First-principles data

one-shot HSE06 on r²SCAN+rVV10 orbitals and geometries gives a free-standing (112) film of 8 cation layers cut from tetragonal (P42/nmc) HfO2 (indexed on a 3.6 × 3.6 × 5.2 Å cell, with 1 × (3 O replaced by 2 N) on each face per 36 Å² cell) (remark: not checked against measurements; the bare film is only metastable; it may have no barrier to the lower form; only metastable) a ΔE per 3 O → 2 N substitution (vs. bare film, NH3 in, H2O out, negative if favorable) of 3.756 eV and an ionization potential change ΔI compared with the bare slab (bulk valence band top to vacuum level, both faces averaged) of 0.06 eV. HSE06 on r²SCAN+rVV10 geometries gives an unsupported (001) nanosheet comprising 6 cationic layers of orthorhombic Pca21-Hf0.5Zr0.5O2 (polar axis c, Hf and Zr in alternate planes, with 1 × (O replaced by N on the positive face and O replaced by F on the negative face) per 26 Å² cell) (remark: not checked against measurements; rough, as the bare film leaves this phase) an energy change from the bare film (per pair of charges put on the faces, taking up HF and NH3 and giving off H2O, negative if favorable) of 2.677 eV. r²SCAN+rVV10 predicts that a substrate-free ZrO2 film 5 cation layers thick, cut parallel to the (111) plane of the cubic Fm-3m crystal (2 O removed per 45 Å² of each surface, with 2 F added in place of each) (remark: not checked against measurements; the film left that phase as it relaxed, and what it became depends on the search; the bare film was held to its symmetry) has an energy of the exchange reaction between the bare film and HF, evolving H2O, per O replaced by 2 F (negative if exothermic) of -2.406 eV.